First-principles data

crystal, symmetry, case, theory, remark, ionization potential [eV]
Ga₂Al₂NP₃(010) surface, "Cm, #8", film 9.1 angstroms in thickness, DFT (LDA), -, 5.49
Hf2TiSe6, -, sheet, DFT-r2SCAN, -, 5.75
Cu2CdSiS4, I-42m, "(100) surface, 10.8 Å film", DFT (LDA), -, 5.80
BaMgS₂(100) surface, "Pnma, #62", film 10.7 angstroms in thickness, r²SCAN+SOC, -, 5.29
ScAl₅N₆(10-10) surface, "P31m, #157", film 9.6 angstroms in thickness, HISS, -, 7.15
SrV₂O₆ (strontium metavanadate), "C2/m, #12", "(010) surface plane, film 3.6 angstroms in thickness", DFT-PBEsol, -, 7.08
LiCdBO₃ (lithium cadmium borate), "P-1, #2", "(110) surface plane, film 4.4 angstroms in thickness", r²SCAN+D3(BJ), -, 5.61
CsZnAs(010) surface, "C2/m, #12", film 6.3 angstroms in thickness, HSE12s, -, 3.92
GeO₂ (germanium(IV) oxide), -, "(001) surface slab, ~10 Å thick", HISS, -, 10.44
CsSnBi(11-20) surface, "P6₃mc, #186", film 9.2 angstroms in thickness, LAK, -, 3.36
ZrTeS₄, -, "point defect Sb_S (next to 2 Te and 1 Zr) in a sheet, 1 in every 48 substituted", DFT (LDA), "doubtful: the cells may differ in a second way, such as a distortion that only some of them made, so their differences needn't come from the stated change", 6.24
KAlS₂(001) surface, "C2/c, #15", film 5.1 angstroms in thickness, DFT-PBEsol, "doubtful: the cells may differ in a second way, such as a distortion that only some of them made, so their differences needn't come from the stated change", 5.12
CsAgCdTe₂(100) surface, "I-4m2, #119", film 6.8 angstroms in thickness, DFT-HSE06, -, 4.08
In₄Se₃S, -, 2D sheet, PBE0@PBE, doubtful, 6.79
In₄NP₂As(010) surface, "Cm, #8", film 10.1 angstroms in thickness, r²SCAN+rVV10, -, 5.26
CdGeN₂ (cadmium germanium nitride), "I-42d, #122", "(110) surface plane, film 5.2 angstroms in thickness", DFT-PBEsol, -, 5.61